Calculated properties

* Al2B3N4P (#8): DFT (PBEsol) crystal density 3.294 g/cm^3, mean distance to the closest neighbouring atom 1.668 Å, lattice parameter a 9.215 Å, unit cell dimension b 2.898 Å, c 7.235 Å, lattice parameter β (conventional cell) 115.2 deg
* AlCu2O4Sc (#164): DFT (PBE) crystal density 4.669 g/cm^3, mean distance to the closest neighbouring atom 1.905 Å, lattice parameter a 3.065 Å, c 11.50 Å, ⟨d⟩ from the Al site to its 6 NNs 1.995 Å
* CdPbS2 (#156): DFT (PBEsol) crystal density 5.506 g/cm^3, mean distance to the closest neighbouring atom 2.588 Å, lattice parameter a 4.153 Å, c 7.748 Å, average distance from the S site to its first coordination shell 2.623 Å
* Au5Pd (#155): DFT-LDA crystal density 18.38 g/cm^3, mean distance to the closest neighbouring atom 2.822 Å, lattice parameter a 4.895 Å, c 14.25 Å, ⟨d⟩ from the Pd site to its 12 NNs 2.852 Å
* Sn3Pb4Si3 (Cm): DFT (PBEsol) crystal density 6.653 g/cm^3, mean distance to the closest neighbouring atom 2.622 Å, lattice parameter a 23.31 Å, unit cell dimension b 4.413 Å, c 6.400 Å, lattice parameter β (conventional cell) 105.8 deg
* CdHgTe2 (#115): DFT (PBE) crystal density 6.495 g/cm^3, mean distance to the closest neighbouring atom 2.863 Å, lattice parameter a 4.688 Å, c 6.610 Å, ⟨d⟩ from the Cd site to its 4 NNs 2.859 Å
* Al2Cl9Ga (#164): DFT (PBE) crystal density 2.319 g/cm^3, mean distance to the closest neighbouring atom 2.351 Å, lattice parameter a 6.685 Å, c 8.190 Å, ⟨d⟩ from the Cl site to its 2 NNs 2.364 Å
* CrSi6Ta2 (#21): DFT (PBE) crystal density 7.748 g/cm^3, mean distance to the closest neighbouring atom 2.518 Å, lattice parameter a 4.657 Å, unit cell dimension b 8.248 Å, c 6.499 Å, ⟨d⟩ from the Ta site to its 10 NNs 2.675 Å